Computed values

Compound, Symmetry, System, Theory, Remark, Result
SrAuTeF, P4/nmm, -, PBEsol+D3, doubtful: the cell is unstable against strain in DFT, incompressibility 66 GPa
RaN₂, C2/c, (010) plane strained biaxially by +0.75%, TASK, -, electronic DOS in a window of about ±0.2 eV centered on the Fermi energy 0.606 states/eV per atom